First-principles data

compound, case, functional, remark, "isotropic 1H hyperfine splitting constant of the atom bearing the most spin density, in the 0 charge state [MHz]"
near-interface H interstitial at coherently strained Al0.25Ga0.75N on GaN(0001), "2.7 Å into the GaN from interface 1, the Ga face, (0001), of GaN against Al0.25Ga0.75N, bonded to 1 Ga + 1 N at charge +1, bonded to 3 Ga at charge -1", HSE06, one site in one model; this method missed its lab check, 1198.6